We ran a mean-field microkinetic model on r2SCAN+rVV10//rev-vdW-DF2 (worse than guessing on published processes) on thermal ALD of Ir on Ir(111) from IrCp(CO)2, then O2, then CH3OH (doses: 10 Pa for 2 s then 100 Pa for 10 s then 100 Pa for 10 s, with 5 s purges) (remark: this model missed its lab check; the precursor already loosens a ligand as it lands; the model has no sink for the precursor's carbon, so any that stays limits growth; self-limited growth) and found that its net Ir growth per cycle (300 °C) is 5.4 atoms/nm².
We ran a mean-field microkinetic model on rev-vdW-DF2 (worse than guessing on published processes) on thermal ALD of IrSi on Si-terminated IrSi(011) (axes b < a < c) from IrCp(CO)2, then SiH2I2 (doses: 10 Pa for 2 s then 100 Pa for 10 s, with 5 s purges) (remark: this model missed its lab check; growth from the precursor alone may be false; the precursor already loosens a ligand as it lands; the model has no sink for the precursor's carbon, so any that stays limits growth; some by-products' volatility is assumed; by-products leave only because the model's crowding weakens their binding; self-limited growth, off the film's composition, with solid SiC favoured) and found that its net Ir growth per cycle (300 °C) is 1.6 atoms/nm² and its net Si growth per cycle (300 °C) is 2.6 atoms/nm².